Computed values

Ba2PdSn6 (P-3m1) by the Boltzmann equation for a metal (r2SCAN, scaled by Ziman's formula, with PBEsol's spin-orbit correction) -> phonon-limited resistivity at 77 K from the Ziman formula (r2SCAN, including any spin-orbit correction) 12.30 uOhm cm
B19 AuCd (Pmma) by the Boltzmann equation for a metal (r2SCAN, scaled by Ziman's formula, with PBEsol's spin-orbit correction) -> phonon-limited resistivity at 77 K from the Ziman formula (r2SCAN, including any spin-orbit correction) 2.34 uOhm cm
V2IrC (P63/mmc) by the Boltzmann equation for a metal (r2SCAN, scaled by Ziman's formula, with PBEsol's spin-orbit correction) -> phonon-limited resistivity at 77 K from the Ziman formula (r2SCAN, including any spin-orbit correction) 2.48 uOhm cm
Th2C (R-3m) by the Boltzmann equation for a metal (r2SCAN, scaled by Ziman's formula, with PBEsol's spin-orbit correction) -> phonon-limited resistivity at 77 K from the Ziman formula (r2SCAN, including any spin-orbit correction) 9.07 uOhm cm
CaPd2Au4 (I4/mmm) by the Boltzmann equation for a metal (r2SCAN, scaled by Ziman's formula, with PBEsol's spin-orbit correction) -> phonon-limited resistivity at 77 K from the Ziman formula (r2SCAN, including any spin-orbit correction) 2.76 uOhm cm
NaPt5Be4 (P4/mmm) by the Boltzmann equation for a metal (r2SCAN, scaled by Ziman's formula, with PBEsol's spin-orbit correction) -> phonon-limited resistivity at 77 K from the Ziman formula (r2SCAN, including any spin-orbit correction) 1.17 uOhm cm
CaOsSi2 (P21/m) by the Boltzmann equation for a metal (r2SCAN, scaled by Ziman's formula, with PBEsol's spin-orbit correction) -> phonon-limited resistivity at 77 K from the Ziman formula (r2SCAN, including any spin-orbit correction) 5.46 uOhm cm
LaHgAl (C2/m) by the Boltzmann equation for a metal (r2SCAN, scaled by Ziman's formula, with PBEsol's spin-orbit correction) -> phonon-limited resistivity at 77 K from the Ziman formula (r2SCAN, including any spin-orbit correction) 12.09 uOhm cm
CsAuCd2 (R3m) by the Boltzmann equation for a metal (r2SCAN, scaled by Ziman's formula, with PBEsol's spin-orbit correction) -> phonon-limited resistivity at 77 K from the Ziman formula (r2SCAN, including any spin-orbit correction) 6.60 uOhm cm
YHf2N3 (P-3m1) by the Boltzmann equation for a metal (r2SCAN, scaled by Ziman's formula, with PBEsol's spin-orbit correction) -> phonon-limited resistivity at 77 K from the Ziman formula (r2SCAN, including any spin-orbit correction) 1.61 uOhm cm
CsCl-type CaHg by the Boltzmann equation for a metal (r2SCAN, scaled by Ziman's formula, with PBEsol's spin-orbit correction) -> phonon-limited resistivity at 77 K from the Ziman formula (r2SCAN, including any spin-orbit correction) 3.96 uOhm cm
CsPd2Sb (Pmmn) by the Boltzmann equation for a metal (r2SCAN, scaled by Ziman's formula, with PBEsol's spin-orbit correction) -> phonon-limited resistivity at 77 K from the Ziman formula (r2SCAN, including any spin-orbit correction) 4.86 uOhm cm
WAlB (Cmcm) by the Boltzmann equation for a metal (r2SCAN, scaled by Ziman's formula, with PBEsol's spin-orbit correction) -> phonon-limited resistivity at 77 K from the Ziman formula (r2SCAN, including any spin-orbit correction) 2.96 uOhm cm
CaBi2 (Cmcm) by the Boltzmann equation for a metal (r2SCAN, scaled by Ziman's formula, with PBEsol's spin-orbit correction) -> phonon-limited resistivity at 77 K from the Ziman formula (r2SCAN, including any spin-orbit correction) 21.17 uOhm cm
HfNbB2 (Amm2) by the Boltzmann equation for a metal (r2SCAN, scaled by Ziman's formula, with PBEsol's spin-orbit correction) -> phonon-limited resistivity at 77 K from the Ziman formula (r2SCAN, including any spin-orbit correction) 1.17 uOhm cm
Sc6Sb5Te (C2/m) by the Boltzmann equation for a metal (r2SCAN, scaled by Ziman's formula, with PBEsol's spin-orbit correction) -> phonon-limited resistivity at 77 K from the Ziman formula (r2SCAN, including any spin-orbit correction) 2.56 uOhm cm
Sc5SbSe5 (C2/m) by the Boltzmann equation for a metal (r2SCAN, scaled by Ziman's formula, with PBEsol's spin-orbit correction) -> phonon-limited resistivity at 77 K from the Ziman formula (r2SCAN, including any spin-orbit correction) 4.82 uOhm cm
Th2Cu2Sn (Cmmm) by the Boltzmann equation for a metal (r2SCAN, scaled by Ziman's formula, with PBEsol's spin-orbit correction) -> phonon-limited resistivity at 77 K from the Ziman formula (r2SCAN, including any spin-orbit correction) 11.48 uOhm cm
Hf2ZrSb (P42/mmc), spin-orbit: if heavy by the Boltzmann equation for a metal (r2SCAN, scaled by Ziman's formula, with PBEsol's spin-orbit correction) -> phonon-limited resistivity at 77 K from the Ziman formula (r2SCAN, including any spin-orbit correction) 18.62 uOhm cm
Sr4Pd3Hg (Pmm2) by the Boltzmann equation for a metal (r2SCAN, scaled by Ziman's formula, with PBEsol's spin-orbit correction) -> phonon-limited resistivity at 77 K from the Ziman formula (r2SCAN, including any spin-orbit correction) 5.94 uOhm cm
La3SbSe2 (Immm) by the Boltzmann equation for a metal (r2SCAN, scaled by Ziman's formula, with PBEsol's spin-orbit correction) -> phonon-limited resistivity at 77 K from the Ziman formula (r2SCAN, including any spin-orbit correction) 4.64 uOhm cm
TiWB3 (Cmcm), spin-orbit: if heavy by the Boltzmann equation for a metal (r2SCAN, scaled by Ziman's formula, with PBEsol's spin-orbit correction) -> phonon-limited resistivity at 77 K from the Ziman formula (r2SCAN, including any spin-orbit correction) 1.39 uOhm cm
TaMo8 (I4/mmm) by the Boltzmann equation for a metal (r2SCAN, scaled by Ziman's formula, with PBEsol's spin-orbit correction) -> phonon-limited resistivity at 77 K from the Ziman formula (r2SCAN, including any spin-orbit correction) 0.71 uOhm cm
Y4ThN5 (C2/m), spin-orbit: if heavy by the Boltzmann equation for a metal (r2SCAN, scaled by Ziman's formula, with PBEsol's spin-orbit correction) -> phonon-limited resistivity at 77 K from the Ziman formula (r2SCAN, including any spin-orbit correction) 1.11 uOhm cm